DFT results

## amorphous-phase TiSi2O6, one Ne atom, at one cell's bottleneck, in a ring of 3 Ti, 4 Si and 7 O atoms, centred 2.22 Å from the nearest atom of the undisturbed glass, closest contact Ne to O 2.40 Å
r2SCAN+rVV10 results
remark: not checked against measurements; a learned potential made the glass; counted from a lower form of the glass
diffusion barrier (highest point on the lowest-barrier path through the glass, relative to the lowest-energy site): 0.54 eV